Simulation summary

Q: What does LAK + Boltzmann transport with a constant mean free path give for YCoGa₅ [P4/mmm] (DFT-r2SCAN optimised crystal structure) (remark: the same calculation in r2SCAN missed its lab check; the mean Hall coefficient's sign depends on the scattering that is assumed)?
A: The weak-field ordinary Hall coefficient at 295 K with the magnetic field along the a axis is 1.91 ×10⁻¹⁰ m³/C, the low-field ordinary Hall coefficient RH at 295 K for B ∥ c is -1.87 ×10⁻¹⁰ m³/C and the directionally averaged low-field Hall coefficient R0 at T = 295 K is 0.648 ×10⁻¹⁰ m³/C.

Q: What does transition-state theory on HSE06-D3(BJ)//r2SCAN+rVV10 give for the reaction Ru(dmpd)2 → Ru(dmpd)* + dmpd* (Ru(dmpd)2 = bis(2,4-dimethylpentadienyl)ruthenium) on a-HfO₂ with an OH site density of 6.7 sites/nm² (10 Pa gas pressure, 1.19 nm² cell) (remark: r2SCAN+rVV10 missed its lab check on sticking probabilities; a lower path may exist; crowded by its periodic images; one patch of a glass that a learned potential made; other bonds change too; the saddle may be that of another motion; with estimated vibrations)?
A: The decadic logarithm of the rate coefficient in s⁻¹ for reaction out of the adsorbed state at 250 °C is -16.3.

Q: What does harmonic transition-state theory on r2SCAN+rVV10//rev-vdW-DF2 give for the reaction CNH* → CN* + H* on Si-terminated CoSi2(111) (remark: the same calculation in rev-vdW-DF2 missed its lab check on barriers)?
A: The log10 of the rate constant of the forward reaction in s⁻¹ at 200 °C is 0.3, the log10 of the rate constant of the forward reaction in s⁻¹ at 300 °C is 2.3, the log10 of the rate constant of the forward reaction in s⁻¹ at 400 °C is 3.7 and the 300 °C reverse rate constant per site at unit coverages, log10(k/s⁻¹) is 2.2.

Q: What does BEEF-vdW on rev-vdW-DF2 geometries give for an ordered monolayer of the alkyne C6H10 (R-C≡CH → RCC* + ½ H2, R = butyl) on bare Ru(0001) (remark: this kind of calculation missed its lab check)?
A: The energetically most favorable coverage on a per-molecule basis (out of 3.97, 4.54 and 5.29) is 3.97 molecules/nm².

Q: What does HSE06 ΔSCF on r2SCAN+rVV10 geometries give for an O atom (in Cl2HMoO2; bonded to Mo, and to Si of the surface) of reacted MoO2Cl2 (turned into Cl2HMoO2 (with H from the slab, on Si)) on Si(110), with one H on each top Si atom (coverage 0.80 per nm²) (remark: its lab check passed, but had no case like this; other products may be lower; less sure, as electrons probably drifted into a level that the hole pulls down)?
A: The O 1s binding energy (referenced to the vacuum level of the adsorbate-free surface, calibrated to one measured line) is 536.11 eV.

Task: estimate the PBEsol result for NbOI₂-structured monolayer NbOCl₂ (at +1% biaxial strain, in a form with the cell's two metals shifted opposite ways, on the polar form's lattice) (remark: not checked against measurements).
Answer: relative energy (polar phase set to zero) 11.42 meV per 8-atom cell

Q: What does transition-state theory on r2SCAN+rVV10 give for the reaction O-AlCl2* + H2O → O-AlCl(OH)* + HCl (co-reactant's ligand exchange; following O-H* + AlCl3 → O-AlCl2* + HCl; the grafted Al is bonded to one O and one OH of the surface) on amorphous InGaZnO4 with 6.9 OH per nm² (1.16 nm² cell) (remark: this method missed its lab check on barriers; a higher saddle may lie on the way; one patch of a glass that a learned potential made; the barrier may be largely the molecule's release from another site; the products lie above the transition state)?
A: The log10 of the reaction rate per free site in s⁻¹ from the gas at 1 Torr and 200 °C is 2.4, the log10 of the reaction rate per free site in s⁻¹ from the gas at 1 Torr and 300 °C is 2.2, the log10 of the reaction rate per free site in s⁻¹ from the gas at 1 Torr and 400 °C is 2.2, the log10 of the rate constant in s⁻¹ from the adsorbed state at 100 °C is 1.2, the log10 of the rate constant in s⁻¹ from the adsorbed state at 200 °C is 3.6 and the log10 of the rate constant in s⁻¹ from the adsorbed state at 300 °C is 5.1.

Q: What does harmonic transition-state theory on rev-vdW-DF2 give for the elementary step H₂* → 2H* on Mo(110) in the presence of 2.7 CH₂CHCH₂* per nm² (surface cell area 1.12 nm²) (remark: this method missed its lab check on clean surfaces' barriers)?
A: The log10 of the rate constant of the forward reaction in s⁻¹ at 200 °C is 13.0, the log10 of the rate constant of the forward reaction in s⁻¹ at 300 °C is 13.1, the log10 of the rate constant of the forward reaction in s⁻¹ at 400 °C is 13.1, the 300 °C reverse rate constant per site at unit coverages, log10(k/s⁻¹) is 4.8 and the log₁₀ of the reaction probability per gas-surface collision at 300 °C, without blocking by the layer is 0.0.

Task: estimate the PBEsol ΔSCF on r2SCAN+rVV10 geometries result for a Si atom (bonded to 2 H, and to O and Ir of the surface) of intact adsorbed SiH2 on Ir(111), with a quarter layer of O in fcc hollows (2×2) (coverage 0.98 per nm²) (remark: its lab check passed, but had no case like this; at best metastable, as a reacted form is lower; a bond of the surface opens).
Answer: Si 2p3/2 core-electron binding energy (CEBE) from EF on a scale anchored to one measured line 99.52 eV

Task: estimate the transition-state theory on r2SCAN+rVV10 result for the reaction O-[C4H12NSi]* + CoCp2 → O-Co(C5H5)* + [C4H12NSi]C5H5 (CoCp2 = bis(cyclopentadienyl)cobalt) at a full inhibitor layer of bis(dimethylamino)dimethylsilane (bound by SiMe2(NMe2)2 + H* → SiC4H12N* + C2H7N; 2.1 per nm²), less one molecule per cell, on a-SiO₂ with an OH site density of 4.1 sites/nm² (10 Pa gas pressure, 1.45 nm² cell) (remark: not checked against measurements; from a constrained structure, not a true saddle; one patch of a glass that a learned potential made; the final products' energy is unknown; the reference layer relaxed to a lower form; the slab has a lower form; with estimated vibrations).
Answer: log10(net TOF / s⁻¹) at 150 °C, without competing reactions -33.3, log10(net TOF / s⁻¹) at 250 °C, without competing reactions -27.1 and log10(net TOF / s⁻¹) at 350 °C, without competing reactions -22.9

Task: estimate the r2SCAN + a Boltzmann size-effect model result for CsCl-type IrAl ((110) single crystal, transport along [001], fully diffuse surface scattering (p = 0)) (remark: not checked against measurements; its bulk resistivity comes from a calculation that missed its lab check).
Answer: resistivity of a 5 nm wide square wire at 295 K 62.1 micro-ohm cm, resistivity of a 10 nm wide square wire at 295 K 33.7 micro-ohm cm and resistivity of a 20 nm wide square wire at 295 K 19.1 micro-ohm cm

Q: What does transition-state theory on rev-vdW-DF2//r2SCAN+rVV10 give for the reaction Ru(EtCp)2 → C14H17Ru* + H* (by C-H scission, on the surface's metal atoms; Ru(EtCp)2 = bis(ethylcyclopentadienyl)ruthenium) at a full inhibitor layer of 1,2,4-triazole (bound by triazole → C2H2N3* + ½ H2; 5.6 per nm²) on TiN (100), bare (10 Pa gas pressure, 1.78 nm² cell) (remark: not checked against measurements; from a constrained structure, not a true saddle; the final products' energy is unknown; with estimated vibrations)?
A: The log10(net TOF / s⁻¹) at 150 °C, without competing reactions is -33.8, the log10(net TOF / s⁻¹) at 250 °C, without competing reactions is -27.5 and the log10(net TOF / s⁻¹) at 350 °C, without competing reactions is -23.2.

Task: estimate the HSE06+rVV10 on r2SCAN+rVV10 geometries result for one Na atom on free-standing monolayer 1T-ZrS2 with two S vacancies, one in each face and as close as they can be (remark: the same calculation in r2SCAN+rVV10 missed its lab check; the empty opening is metastable).
Answer: ETS (through-sheet penetration, free atom = 0) -0.35 eV and energy at the through-sheet saddle point with respect to an adatom on the defect-free sheet 2.10 eV

Q: What does rev-vdW-DF2//r2SCAN+rVV10 give for the reaction [C6H5S]* + HfCp(NMe2)3 → NMe2* + [C6H5S]Hf(C5H5)(NMe2)2 (HfCp(NMe2)3 = (cyclopentadienyl)tris(dimethylamido)hafnium) at a full inhibitor layer of benzenethiol (bound by PhSH → C6H5S* + ½ H2; 5.4 per nm²) on clean (111) surface of copper (1.48 nm² supercell) (remark: not checked against measurements; a surface atom is drawn up, over an unknown barrier; an inhibitor lifts off the surface, over an unknown barrier; from a constrained structure, not a true saddle)?
A: The TS energy relative to separated reactants is 0.98 eV and the activation barrier from the adsorbed state is 1.59 eV.

Q: What does ωB97X-D3(BJ) give for the transition state of the gas-phase reaction MoH2Cp2 + cyclo[OSiH2OSiH2OSiH2] → MoH(OSiH2OSiH2OSiH3)Cp2 (singlet path; second reactant: a molecular model of a siloxane ring of three Si; surface modeled: silica)?
A: The incipient Si–H bond distance is 1.59 Å and the Mayer bond order of the incipient Si···H bond is 0.69.

Q: What does PBEsol give for a Si monomer on Ti(0001) (remark: the program warned about an electronic state)?
A: The closest Ti separation at the energetically most favourable adsorption site is 2.45 Å, the height h at the preferred adsorption site, above the top atom of the clean surface is 1.54 Å and the magnitude of the adatom's Hirshfeld magnetic moment (spin only) at the lowest-energy site is 0.01 μ_B.

Q: What does RPBE ΔSCF on r2SCAN+rVV10 geometries give for a Ga atom (bonded to 3 C) of gaseous triethylgallium (GaEt3) (isolated molecule) (remark: its lab check passed, but lacked some of these elements; its calibration, in a metal, may not carry over)?
A: The Ga 2p3/2 photoelectron peak position on a vacuum-referenced binding-energy scale calibrated with one experimental line is 1122.61 eV.

Q: What does CCSD(T)//ωB97X-D3(BJ) give for the gas-phase ion-pair formation e⁻ + TeH(iPr) → TeH⁻ + iPr⁺ + e⁻ (remark: not checked against measurements)?
A: The thermochemical threshold at 0 K is 7.48 eV.

Task: estimate the HSE06 on r2SCAN geometries result for an In atom (bonded to 5 O; to 6 O without the defect; 2.28 Å from the defect) at an O vacancy (charge +2; the missing O was bonded to 4 In; nearest metals In at 2.3 Å, In at 2.3 Å, In at 2.5 Å, In at 2.6 Å and Ga at 3.7 Å) in amorphous mixed oxide of indium, gallium and zinc in the atomic proportions 4:1:1 (remark: such values missed their lab check, which had only other elements; a learned potential made the glass).
Answer: ¹¹⁵In nuclear quadrupole coupling constant (C_Q) 186 MHz

Task: estimate the r2SCAN+rVV10 result for one Fe atom on free-standing monolayer 1H-MoS2 with one S vacancy in the upper face (remark: this method missed its lab check).
Answer: Eb at the lowest-energy site, relative to the free atom (positive = bound) 3.76 eV, ETS (through-sheet penetration, free atom = 0) -0.29 eV, energy relative to bulk Fe at its deepest site 1.12 eV, energy relative to bulk Fe at the transition state for passing through 4.60 eV, ΔE_min (ref. adatom on pristine sheet) -1.69 eV and energy at the through-sheet saddle point with respect to an adatom on the defect-free sheet 1.79 eV